Computed values

Within optB88-vdW//rev-vdW-DF2, the Langmuir–Hinshelwood step NH* + O* → OH* + N* on Si-terminated Mo3Si(110) (remark: the same calculation in rev-vdW-DF2 missed its lab check) is found to have an activation barrier from the separately adsorbed reactants of 0.76 eV.
the reaction Ir(C2H4)2(acac)* + O* → Ir(CH3C(O)CC(CH3)O)(C2H4)2* + OH* on Ir(211) (acac: acetylacetonate) was studied in optB88-vdW//rev-vdW-DF2 (remark: the same calculation in rev-vdW-DF2 missed its lab check), where its activation barrier from the separately adsorbed reactants equals 1.59 eV.
Within rev-vdW-DF2, the reaction of adsorbed MoOCl3 with adsorbed BH2 to form adsorbed MoOCl2 and BH2Cl on Mo(110) (remark: this method missed its lab check; only an estimate, as no saddle converged) is found to have an activation barrier from the separately adsorbed reactants of 1.08 eV.
the reaction ScCp2Cl* + Al* → ScCp2* + AlCl* on Al/Sc-terminated Al3Sc(111) was studied in r2SCAN+rVV10//rev-vdW-DF2 (remark: the same calculation in rev-vdW-DF2 missed its lab check), where its activation barrier from the separately adsorbed reactants equals 0.53 eV.